Computed values

crystal & symmetry & system & functional & strain energy [meV/atom] & stress along the uniaxial loading direction (positive for tension) [GPa] \\
\hline
BaCu$_{2}$S$_{2}$ & I4/mmm & [110] axis strained uniaxially by +0.75% & PET-MAD-S 1.6 (machine-learned potential) & 0.259 & 0.552 \\